Calculated properties

reconstructed fluorinated wurtzite ZnO(10$\bar{1}$0) surface bearing F, after replacement of 1.5 O atoms per nm² with 2 F each, surface area of 1.34 nm² per cell by r²SCAN+rVV10 (remark: a rebuilt layer, which a real surface needn't reach) => broken backbonds per supercell 6
a rearranged form of fluorinated monoclinic HfO2(-111), with F, after replacing 1.5 O per nm² by 2 F each, 1.31 nm² cell by r²SCAN+rVV10 (remark: a rebuilt layer, which a real surface needn't reach) => broken backbonds per supercell 3
HCl-adsorbed a-InGaZnO$_{4}$ (12.0 HCl/nm², initially bare surface), surface area of 1.16 nm² per cell by r²SCAN+rVV10 (remark: a rebuilt layer, which a real surface needn't reach; one patch of a glass that a learned potential made) => broken backbonds per supercell 20
initially bare anatase TiO$_{2}$(101) surface at an adsorbed HF coverage of 5.2 nm⁻², surface area of 1.16 nm² per cell by r²SCAN+rVV10 => broken backbonds per supercell 0.0